PBE gives stishovite (SiO2) (P42/mnm) an energy difference ΔE with respect to the P3221 phase of 190.8 meV atom⁻¹. PBEsol+D3(BJ) gives quartz-type GeO2 an energy difference ΔE with respect to the P3221 phase of 0.00 meV atom⁻¹. rSCAN gives O2 Sn1 (P3_121) (remark: doubtful: it includes the strain energy of another functional's geometry) an energy difference ΔE with respect to the P3221 phase of 0.01 meV atom⁻¹. r²SCAN+D4 gives NaCl-type HgS (remark: doubtful: it includes the strain energy of another functional's geometry) an energy difference ΔE with respect to the P3221 phase of 154.7 meV atom⁻¹. r²SCAN predicts that rock-salt HgTe (remark: doubtful: it includes the strain energy of another functional's geometry) has an energy difference ΔE with respect to the P3221 phase of 99.60 meV atom⁻¹. PBE predicts that S (P3_121) (remark: doubtful: it includes the strain energy of another functional's geometry) has an energy difference ΔE with respect to the P3221 phase of 0.11 meV atom⁻¹.